DFT results

Calculations on cubic HfSi (Pm3̄m) with optB88-vdW (remark: doubtful: it includes the strain energy of another functional's geometry) yield a ΔHf of -0.18 eV atom⁻¹. Measurements on HfSi (Pnma) find a formation enthalpy of -34 kcal/mol (298 K, listed as formation energy).

With PET-OMat-S (machine-learned potential), we obtain for monoclinic ordered Cd₀.₆Zn₀.₄S₀.₆Se₀.₄ (Cm) a cell volume per atom of 25.0 Å^3/atom.